Computed values

GGA-PBEsol run on IrNi3Ta2 (R-3m) finished: enthalpy of formation = -0.36 eV per atom
HSE run on Li4SO3H4 (Pm) finished: average O nearest-neighbor distance = 0.964 angstrom, average S nearest-neighbor distance = 1.344 angstrom
GGA-PBEsol run on RuNi (P-3m1) finished: volume per atom = 12.1 Å^3/atom
HSE run on Si3C (P3m1), at 20 GPa (remark: doubtful: the cell's symmetry or starting geometry may have kept it from a lower structure) finished: average DOS within approximately ±0.2 eV of the Fermi level = 0.265 states/eV per atom, Fermi-surface average of vF = 9.929 10⁵ m/s